Computed values

compound, space group, system, method, remark, result
Pd7Ni5, -, "(100) film, about 11 Å thick, with Au for the outermost Ni", BEEF-vdW, -, work function Φ 5.29 eV
Zr2FeSi2, C2/m, "(010) surface, 5.8 Å film", PBEsol+DMFT, -, maximum dynamically screened moment of a d shell in the paramagnetic state 1.902 μ_B; highest instantaneous on-site magnetic moment of the d electrons 2.307 μ_B
tetragonal Y₄Ge₂N, I4/mmm, "Si replacing Ge (Si_Ge), 1 in 10", r²SCAN, -, electronic DOS in a window of about ±0.4 eV centered on the Fermi energy 0.577 states/eV per atom
rhombohedral Mg₂Cd₃Se₃Te₂, R3m, -, LDA, doubtful: it includes the strain energy of another functional's geometry, enthalpy of formation -0.68 eV per atom
trigonal WTiSiC₃, P3m1, "(112̄0) face, 4.7 Å film", PBEsol, -, VBM depth below vacuum 4.54 eV
monoclinic RuIr₃, C2/m, "neutral vacant Ir site (Va_Ir) (site 1 of 3), 32-atom cell", r²SCAN, -, average outward displacement of the defect's nearest neighbors -0.019 Å; largest displacement magnitude among host-lattice atoms 0.036 Å
Pd2BiTe3, P-3m1, -, HSEsol, -, electronic DOS in a window of about ±0.4 eV centered on the Fermi energy 0.393 states/eV per atom
tetragonal ZnAl, P4/mmm, "(1 1 0) face, 6.0 Å film", HSE06, -, work function Φ 4.48 eV
hexagonal Zr₄AlC₂Sb, P6̄m2, "neutral antisite Zr on the Sb sublattice (Zr_Sb), 32-atom cell, from the pure elements", r2SCAN+D3(BJ)-ATM+SOC, doubtful: it includes the strain energy of another functional's geometry, defect formation enthalpy ΔHf 1.87 eV
CaMg2Au2, I4/mmm, "Cd substituting for Ca, 1 in 5", v2-sregTM, -, electronic DOS in a window of about ±0.4 eV centered on the Fermi energy 0.400 states/eV per atom
Sn4S6SeTe, Cm, "Sb substituting for Sn (next to 5 S and 1 Te), 1 in 8", AM05, doubtful: it includes the strain energy of another functional's geometry, substitution energy 0.76 eV
cubic magnesium germanide, -, "(1 1 1) face, 11.0 Å film", HSE06@PBE, -, E_vac − E_CBM 2.56 eV
tetragonal RbNaSe, P4/nmm, -, PBEsol, -, static relative permittivity 8.6
tetragonal SrTiNiAs₂, I4̄m2, -, SCAN+rVV10, -, mean atomic volume 19.9 Å3/atom
orthorhombic YPd₃Au₄, Immm, "(1 0 0) face, 9.9 Å film", PBEsol, -, work function Φ 4.54 eV
hexagonal TiNbCAs, P6̄m2, "P replacing As (P_As) (next to 6 Ti), 1 in 8", r²SCAN, -, substitution energy -0.37 eV
SrAgBiSe3, P21/m, "Sn substituting for Bi, 1 in 4", HSE06, -, substitution energy 0.50 eV
tetragonal ScHfZnIn, P4mm, "(1 1 0) face, 8.9 Å film", r²SCAN, -, work function Φ 3.78 eV
CaPd2Sb, Pnma, "Zr substituting for Ca, 1 in 8", r2SCAN-L, doubtful: it includes the strain energy of another functional's geometry, substitution energy 0.98 eV
Mg15Sc, P-6m2, "Li substituting for Mg (site 3 of 5), 1 in 45", SCAN+rVV10, doubtful: it includes the strain energy of another functional's geometry, substitution energy 0.04 eV
trigonal Cs₃RbNa₂As₂, P3m1, "(112̄0) face, 5.4 Å film", HSE06, -, "computed direct gap Eg,dir 0.450 eV"
tetragonal VNiGa, I4mm, "(1 1 0) face, 7.5 Å film", HSE06, doubtful: it includes the strain energy of another functional's geometry, surface energy 1.91 J m⁻²
triclinic Ag₅PdAl, P1, -, EAM (force field), -, isotropic shear modulus μ (Hill approximation) 34.39 GPa; isotropic Young's modulus in the Voigt–Reuss–Hill (VRH) scheme 93.33 GPa; largest normal-mode wavenumber at the simulation cell's Brillouin-zone center 239.2 cm^-1; mixing enthalpy with respect to R3̄ Ag₆Al and R3̄ Pd₆Al 28.23 meV per atom; polycrystalline Poisson's ratio ν (Hill average) 0.357; longitudinal acoustic velocity (polycrystalline average) 4.001 km s⁻¹
Hg2SnSiAs4, I-4, "(100) surface, 12.0 Å film", HISS, doubtful: it includes the strain energy of another functional's geometry, surface energy 0.65 J m⁻²
SrZnO2, Pnma, "(100) surface, 14.5 Å film", r²SCAN, "doubtful: the cells may differ in a second way, such as a distortion that only some of them made, so their differences needn't come from the stated change", surface energy 1.28 J m⁻²
orthorhombic CsRbPdH₂, Cmcm, -, r²SCAN, -, hole effective mass mh* harmonically averaged over directions 2.965 mₑ; isotropic shear modulus μ (Hill approximation) 6.41 GPa; isotropic Young's modulus in the Voigt–Reuss–Hill (VRH) scheme 16.87 GPa; mixing enthalpy with respect to I4/mmm Cs₂PdH₂ and I4/mmm Rb₂PdH₂ 5.559 meV per atom; polycrystalline Poisson's ratio ν (Hill average) 0.316; longitudinal acoustic velocity (polycrystalline average) 2.363 km s⁻¹
trigonal TaCo₂NiSi₅, P3m1, "(112̄0) face, 7.6 Å film", PBEsol, -, surface energy 2.12 J m⁻²
monoclinic As₂SSe₂, C2/m, "Cl replacing Se (Cl_Se) (3-fold site), 1 in 12", rMGGAC, -, cell spin magnetic moment 0.996 μ_B; largest single-site spin moment (m_max) 0.174 μ_B
tetragonal La₂AlGe₂, P4/mbm, "neutral H interstitial (Hᵢ), 30-atom cell, from the pure elements", HSE06, doubtful: it includes the strain energy of another functional's geometry, defect formation enthalpy ΔHf -0.13 eV
orthorhombic RuRh₅Al₆, Immm, "Sn replacing Al (Sn_Al) (next to 6 Rh and 2 Ru), 1 in 12", r²SCAN, doubtful, electronic DOS in a window of about ±0.4 eV centered on the Fermi energy 0.258 states/eV per atom
MgLa2SnO6, R-3, "Hf substituting for La, 1 in 6", r²SCAN, -, unit cell dimension a 5.690 Å; c 14.04 Å; mean distance between the dopant and its 3 nearest neighbours 1.993 Å; per-atom volume change ΔV/V0 1.827 %
ilmenite-type ZnSnO3, R-3, "Cr substituting for Sn, 1 in 8", r2SCAN+rVV10, -, substitution energy -0.46 eV